First-principles data

| crystal | space group | system | functional | remark | result |
|---|---|---|---|---|---|
| NbSe2 | - | sheet, +3.6% biaxial strain in its plane | SCAN | - | DOS within ~0.2 eV of E_F 0.999 states/eV per atom; strain energy 33.55 meV per atom; average in-plane stress σ_2D (+ tensile, − compressive) 4.013 N/m |
| K2EuIn7 | Cmcm | - | PBE+U | - | net magnetization 0.0 μB/atom |
| GaZnInO4 | R3m | - | r2SCAN | doubtful | directional harmonic mean hole mass ⟨1/m_h*⟩⁻¹ 1.202 mₑ |
| ordered Cd0.5Zn0.5PS3 | C2 | +2% biaxial strain in the (001) plane, other dimensions held | PBE+D3(BJ) | doubtful | directional harmonic mean hole mass ⟨1/m_h*⟩⁻¹ 0.899 mₑ |